DFT results

Q: What does r2SCAN+D3(BJ)-ATM give for Nb substituting for Zn in stannite Cu2ZnSiTe4 in I-42m (1 in 4)?
A: The substitution energy is 2.01 eV.